OFR2 gives tetragonal intermetallic RuNiCu₄Al₆ [P4mm] a N(E) within ~0.4 eV of EF of 0.255 states/eV per atom.

LDA gives the (110) surface of Rb3O4F [I4/mmm] (11.4 Å film) a work function Φ of 3.88 eV.

HSE06 predicts that monoclinic Zn₁₈Mg₃S₉P₂Te₁₀ [Cm] (pair in the close arrangement) (remark: doubtful: it includes the strain energy of another functional's geometry) has a pair association energy (negative favors association) of -0.015 eV.

r2SCAN+D4 predicts that a sheet of Al2S2Se [C2/m] (1 layer) (remark: doubtful: it includes the strain energy of another functional's geometry) has a formation energy per atom of -1.08 eV per atom.